Calculated properties

| Compound | Symmetry | experiment | Functional | Remark | Result |
|---|---|---|---|---|---|
| rhombohedral ZnRb₄P₂ | R3̄m, rhombohedral | - | HSE06 hybrid DFT | - | energy of formation -0.4 eV/atom |
| Hf3Be4C5 | R-3m | - | r2SCAN meta-GGA | - | volume 10 Å³/atom |
| orthorhombic FeSb₂ | Pnnm, orthorhombic | density 8.16 g/cm³ (loellingite, 298 K) | DFT (PBEsol) | - | density 8.59 g/cm³; energy above competing phases -36 meV/atom; states at Fermi level 0.21 per eV per atom |
| orthorhombic Ti₂CaO₅ | Cmcm, orthorhombic | - | G0W0 with the Bethe-Salpeter equation (from r²SCAN) | estimated for the indirect exciton, with the direct one at 3.88 eV | calculated optical gap by G0W0 and the Bethe-Salpeter equation 3.81 eV |